[HSE06-D3(BJ)//r2SCAN+rVV10] Si(100)-(2×1) with H-Si-Si-H surface dimers (one H per dimer atom), reaction SiH2I2 → SiH2I* + I* (opening one of the surface's Si-Si bonds), slab cell with a surface area of 1.18 nm² (remark: r2SCAN+rVV10 missed its lab check on barriers): activation energy from the adsorbed state = 1.83 eV, TS energy relative to separated reactants = 1.21 eV
[HSE06-D3(BJ)//r2SCAN+rVV10] amorphous SiO2 with 4.1 OH per nm², reaction O-H* + Mo(C6H6)2 → O-Mo(C6H6)(C6H6·H)* at a full inhibitor layer of (dimethylamino)trimethylsilane (bound by SiMe3(NMe2) + H* → SiC3H9* + C2H7N; 2.8 per nm²), less one molecule per cell,, 1.45 nm² cell (remark: not checked against measurements; one patch of a glass that a learned potential made; the slab has a lower form): activation energy from the adsorbed state = 2.38 eV
[RPBE//r2SCAN+rVV10] clean Si0.5Ge0.5(001)-2×1, strained to the lattice of Si (−2.0%), reaction SiH2Cl2(g) → SiHCl2* + H* (dissociative adsorption) at the two atoms of one dimer (bare Ge and bare Ge), 2.36 nm² cell (remark: r2SCAN+rVV10 missed its lab check on barriers; one random arrangement of the alloy): activation barrier relative to the adsorbed state = 0.72 eV, transition state energy with respect to the isolated reactants = 0.86 eV, activation energy for the back reaction = 1.62 eV, overall activation energy, largest rise from any state to a later one = 0.86 eV
[r2SCAN+rVV10] amorphous MoO3 with 4.1 OH/nm² (model of the native oxide on Mo), reaction Mo(CO)6 → Mo(CO)5* + CO, slab cell with a surface area of 1.46 nm² (remark: this method missed its lab check on barriers; from a constrained structure, not a true saddle; one patch of a glass that a learned potential made): activation energy from the adsorbed state = 1.31 eV, TS energy relative to separated reactants = 0.59 eV
[optB88-vdW//r2SCAN+rVV10] amorphous Si3N4 surface with 4.3 NH2 nm⁻² and 4.3 NH nm⁻², reaction NH2* + BuCCH → C6H9* + NH3 (BuCCH = 1-hexyne), slab cell with a surface area of 1.16 nm² (remark: r2SCAN+rVV10 missed its lab check on barriers; its edge-sharing tetrahedra may be unusually reactive; one patch of a glass that a learned potential made; the slab has a lower form): activation energy from the adsorbed state = 1.90 eV, TS energy relative to separated reactants = 1.03 eV
[HSE06-D3(BJ)//r2SCAN+rVV10] amorphous Al2O3 with 7.2 OH per 100 Å² of surface, reaction O-H* + SiH3(nBu) → O-SiH2(nBu)* + H2 (SiH3(nBu) = butylsilane), slab cell with a surface area of 1.11 nm² (remark: r2SCAN+rVV10 missed its lab check on barriers; a higher saddle may lie on the way; includes a surface proton's move; one patch of a glass that a learned potential made; the slab has a lower form): activation energy from the adsorbed state = 0.89 eV
[rev-vdW-DF2//r2SCAN+rVV10] amorphous HfO2 with 6.7 OH per 100 Å² of surface, reaction C3H7O* → C3H6 + O* + H* at a full inhibitor layer of isopropanol (bound by iPrOH + OH* → C3H7O* + H2O; 5.0 per nm²), slab cell with a surface area of 1.19 nm² (remark: r2SCAN+rVV10 missed its lab check on layers' densities and losses; a lower path may exist; one patch of a glass that a learned potential made): activation barrier = 1.77 eV
[ωB97M-V//r2SCAN+rVV10] otherwise clean GaN(10-10), reaction OH* → O* + H* (decomposition of an adsorbed fragment; the group's H moves to a surface N atom that is three or more bonds from its site, and its O atom bonds to a surface Ga atom that is two bonds from its site) at two bonded surface atoms (Ga-OH and N-H), 1.32 nm² cell (remark: r2SCAN+rVV10 missed its lab check on barriers): activation energy = 1.60 eV, activation energy for the back reaction = 0.72 eV
[RPBE//r2SCAN+rVV10] W(110), with half a layer of O in threefold hollows (2×1), reaction H2 → H* + H* (on the surface's metal atoms), 1.13 nm² cell (remark: r2SCAN+rVV10 missed its lab check on barriers): activation energy from the adsorbed state = 0.23 eV, TS energy relative to separated reactants = 0.25 eV
[rev-vdW-DF2//r2SCAN+rVV10] bare Ru(0001), reaction HfCp(NMe2)3 → C11H22HfN3* + H* (by C-H scission; HfCp(NMe2)3 = (cyclopentadienyl)tris(dimethylamido)hafnium) at a full inhibitor layer of CF3COOH (bound by CF3COOH → C2O2F3* + ½ H2; 6.3 per nm²), less one molecule per cell,, 1.57 nm² cell (remark: not checked against measurements; the adsorbed precursor is ionized, so this holds only at about one per cell): activation energy from the adsorbed state = 1.91 eV